DFT results

BPSG (Si28B6P4O75 model, Si:B:P = 14:3:2), reaction P=O + H2 → P(H)-OH of one molecule with one P=O bond, at one 1.45 Å P=O bond picked for a low product, with the attacked P bonded to 4 O, and the double-bonded O to 1 P / r2SCAN+rVV10 (remark: barely checked against measurements; the glass is a bond-switching model; other bonds change too; probably about 0.2 eV too low, to judge by coupled cluster on molecules) / reaction barrier measured from the free molecule and the empty glass: 2.05 eV / Ea (from the molecule's lowest state next to the bond): 1.72 eV
amorphous GeSe, reaction Ge-Se + HF → Ge-F + H-Se of one molecule with one Ge-Se bond, at one 2.4 Å bond picked as typical, with the attacked Ge bonded to 4 Se, and the leaving Se to 2 Ge at an angle of 98° to the bond / r2SCAN+rVV10 (remark: barely checked against measurements; a learned potential made the glass; probably about 0.2 eV too low, to judge by coupled cluster on molecules; the highest of 2 saddles) / reaction barrier measured from the free molecule and the empty glass: 1.10 eV / Ea (from the molecule's lowest state next to the bond): 1.35 eV
amorphous Hf2Si2O5N2, reaction Si-N + HBr → Si-Br + H-N of one molecule with one Si-N bond, at one 1.75 Å bond picked for a low transition state and as typical, with the attacked Si bonded to 2 O and 2 N, and the leaving N to 3 Si at angles of 110° and 120° to the bond / r2SCAN on r2SCAN+rVV10 geometries (remark: barely checked against measurements; a learned potential made the glass; other bonds change too; probably about 0.2 eV too low, to judge by coupled cluster on molecules; the search is unsure in glasses with a metal; the attacked bond doesn't fully break; a higher saddle may lie on the way) / reaction barrier measured from the free molecule and the empty glass: 2.22 eV
HfSiO4 in non-crystalline form, reaction Si-O + H2S → Si-SH + H-O of one molecule with one Si-O bond, one reaction site chosen for a low transition state: 1.63 Å bond, attacked Si 4-fold coordinated by O, leaving O linked to 1 Si and 1 Hf at 121° from the bond / r2SCAN on r2SCAN+rVV10 geometries (remark: barely checked against measurements; a learned potential made the glass; other bonds change too; probably about 0.2 eV too low, to judge by coupled cluster on molecules; the search is unsure in glasses with a metal; the highest of 2 saddles) / reaction barrier measured from the free molecule and the empty glass: 1.37 eV
a-SiO2 with 4.1 F/nm², etch step (*O)SiF3 + Cl(g) → *O• + SiClF3(g) (Cl• breaking the last Si-O back bond, from the Si side; once the site has reacted with 1 HF), starting geometry around one Si atom: Si-F bonds of 1.56, 1.56 and 1.57 Å, Si-O bond of 1.60 Å, in a cell of 1.45 nm² / ωB97M-V//r2SCAN+rVV10 (remark: r2SCAN+rVV10 missed its lab check on barriers; one patch of a glass that a learned potential made; one site of one small amorphous model; semilocal DFT tends to lower or remove radicals' barriers; the surface is metastable, as it has a lower form; without the halogen atom's spin-orbit coupling) / ETS relative to the separated reactants: 1.14 eV
a-Si:H with 10 at.% H (H12Si108 model), reaction Si-Si + HCl → Si-Cl + H-Si of one molecule with one Si-Si bond, Si bonded to 4 Si is attacked and Si bonded to 4 Si leaves, its back bonds at 89°, 111° and 134° to the one 2.33 Å bond chosen for a low TS / r2SCAN+rVV10 (remark: barely checked against measurements; a learned potential made the glass; other bonds change too; some cells of the glass have a lower form; probably about 0.2 eV too low, to judge by coupled cluster on molecules) / reaction barrier measured from the free molecule and the empty glass: 0.20 eV
As2Se3 in non-crystalline form, reaction Se-Se + HF → Se-F + H-Se of one molecule with one Se-Se bond, one bond chosen as typical (2.33 Å), attacked Se coordinated by 1 Se and 1 As, leaving Se by 1 Se and 1 As, angle to the bond 103° / PBE0-D3(BJ) on r2SCAN+rVV10 geometries (remark: barely checked against measurements; a learned potential made the glass; probably about 0.2 eV too low, to judge by coupled cluster on molecules; the highest of 2 saddles) / reaction barrier measured from the free molecule and the empty glass: 2.18 eV / Ea (from the molecule's lowest state next to the bond): 2.62 eV
MgSiO3 in non-crystalline form, reaction Mg-O + NH3 → Mg-NH2 + H-O of one molecule with one Mg-O bond, d(Mg–O) = 1.88 Å, bond selected for a low-lying product, attacked Mg 4-fold coordinated by O, leaving O bonded to 1 Si and 2 Mg, angles 118°, 119° to the bond / PBE0-D3(BJ) on r2SCAN+rVV10 geometries (remark: barely checked against measurements; a learned potential made the glass; other bonds change too; probably about 0.2 eV too low, to judge by coupled cluster on molecules; the search is unsure in glasses with a metal; the attacked bond doesn't fully break) / reaction barrier measured from the free molecule and the empty glass: 1.05 eV / Ea (from the molecule's lowest state next to the bond): 2.25 eV
fluorinated wz-ZnO(10-10), 11.9 F nm⁻², ligand transfer F* + TiBr4 → Br* + TiFBr3, which hands Br to a top Zn atom (originally bonded to 4 F and 1 O), 1.34 nm² supercell / HSE06-D3(BJ)//r2SCAN+rVV10 (remark: r2SCAN+rVV10 missed its lab check on barriers; a higher saddle may lie on the way; a lower path may exist; the barrier may be largely the molecule's release from another site; the surface is metastable, as it has a lower form) / ETS relative to the separated reactants: -0.93 eV / Ea,rev (from the adsorbed products): 0.81 eV
HfAl2O5 in non-crystalline form, reaction Hf-O + H2 → Hf-H + H-O of one molecule with one Hf-O bond, one representative bond of length 2 Å between the attacked Hf (bound to 7 O) and the departing O (bound to 1 Al and 2 Hf, at 103° and 121° to the bond) / r2SCAN on r2SCAN+rVV10 geometries (remark: barely checked against measurements; a learned potential made the glass; probably about 0.2 eV too low, to judge by coupled cluster on molecules; the search is unsure in glasses with a metal; the attacked bond doesn't fully break) / reaction barrier measured from the free molecule and the empty glass: 2.33 eV